When MnPtSi₂ (P2₁) (ferromagnetically ordered) is calculated with vdW-DF-cx (remark: doubtful: it includes the strain energy of another functional's geometry), the formation energy is -0.45 eV/atom.
When cesium hexafluoroaurate (R3̄) is calculated with GGA-PBEsol (remark: doubtful), the electron effective mass is 3.66 m_e.
We ran r²SCAN on Ca₃Cr₂O₇ (I4/mmm) (remark: not the ground state) and found that its density is 4.163 g/cm³, its mean distance to the nearest neighbour is 2.003 Å, its lattice constant a is 3.694 Å, its lattice constant c is 19.65 Å and its mean distance from the Cr site to its 6 nearest neighbours is 1.880 Å.
When TiFe₆Ge₄Si₂ (P6/mmm) (+3% uniaxial strain parallel to [11̄00]) is calculated with HSEsol, the calculated band gap is 0.00 eV.
We ran r²SCAN on Pb2IrO4 (I4/mmm) and found that its formation energy is -0.94 eV/atom.
We ran MACE-MPA-0 (machine-learned potential) on Zn₃Al₂Se₆ (R3) and found that its formation energy is -0.78 eV/atom.
We ran PBEsol+D3 on PS₃F (Pc) ((100) biaxial strain, ε∥ = +3.6%, ε⊥ = 0) and found that its calculated smallest direct gap is 2.292 eV.
When C₂GeSi (R3m) (under biaxial strain of -1% in the (0001) plane) is calculated with r2SCAN+rVV10, the density of states within about 0.2 eV of the Fermi level is 0.205 states/eV per atom, the energy relative to the unstrained cell is 3.279 meV/atom and the mean in-plane stress, positive in tension is -4.400 GPa.
When delafossite silver aluminum oxide (R3̄m) (+1.5% uniaxial strain parallel to [112̄0]) is calculated with HSE, the calculated smallest direct gap is 4.180 eV, the median energy of the optical transitions is 6.890 eV, the energy relative to the unstrained cell is 2.049 meV/atom and the uniaxial stress, positive in tension is 3.975 GPa.
When Ni₁₂AlAs₃ (P4/mmm) is calculated with HSE, the calculated band gap is 0.00 eV.
We ran r²SCAN on Sc₄GeSe₃ (P2/c) (under biaxial strain of -2% in the (001) plane) and found that its volume is 20.2 Å³/atom.
We ran WC on AgGaOS (P2₁/c) and found that its hole mass (harmonic mean over directions) is 0.989 m_e.
We ran MACE-MPA-0 (machine-learned potential) on MgGeAl₂In₂S₈ (Cm) and found that its volume is 21.5 Å³/atom.
We ran GGA-PBEsol on Co₃AgAl₃ (I4mm) and found that its magnetic moment is 0.50 μB/atom.
When IrCoGa₂ (P4/mmm) is calculated with r2SCAN+SOC, the magnetic moment is 0.15 μB/atom.
We ran DFT-LDA on TiZrNiSi₃ (Amm2) and found that its density of states within about 0.2 eV of the Fermi level is 0.577 states/eV per atom.
We ran SevenNet-0 (machine-learned potential) on CoPt2Ni6 (C2/m) and found that its volume is 11.9 Å³/atom.
When Sn3PtS3Se5 (P3m1) is calculated with v2-sregTM, the hole mass (harmonic mean over directions) is 1.203 m_e.
When Mn₆NiBi₂ (P6̄2m) (under biaxial strain of -2% in the (101̄0) plane) is calculated with PBEsol+DMFT, the largest lasting moment of a d shell in the paramagnet is 3.725 μB and the largest instantaneous moment of a d shell is 3.826 μB.
When Y₃Tl (Pm3̄m) ((111) biaxial strain, ε∥ = +1.5%, ε⊥ = 0) is calculated with GGA-PBEsol (remark: without LO-TO splitting), the highest zone-center phonon is 168 cm-1.
We ran GGA-PBEsol on NbAg₅ (P4/mmm) and found that its density of states within about 0.2 eV of the Fermi level is 0.564 states/eV per atom.
When Pb₅CdSe₃Te₃ (P3m1) is calculated with r²SCAN, the electron effective mass is 0.18 m_e.
When SrTi2HfO6 (P4/mmm) (at 4 GPa) is calculated with DFT-LDA, the density of states within about 0.2 eV of the Fermi level is 0.428 states/eV per atom.
We ran r²SCAN on In₄AlP₄Sb (Imm2) and found that its lattice constant a is 4.202 Å, its lattice constant b is 4.203 Å, its lattice constant c is 29.68 Å, its density is 4.636 g/cm³, its mean distance to the nearest neighbour is 2.543 Å and its shortest distance from Sb to its first shell of neighbours is 2.758 Å.